Computed values

Task: estimate the PBEsol result for CdBi2Te2Se2 (C2, #5).
Answer: average volume per atom 30.1 Å3/atom

Task: estimate the MS-PBEl result for Zr4SiC2P (P-6m2, #187).
Answer: average volume per atom 16.0 Å3/atom

Task: estimate the r²SCAN+D3(BJ) result for TiTe3 (titanium tritelluride) (P21/m, #11) (at 8 GPa).
Answer: average volume per atom 23.6 Å3/atom

Task: estimate the HSE06 result for CaY2F8 (C2/m, #12).
Answer: average volume per atom 15.8 Å3/atom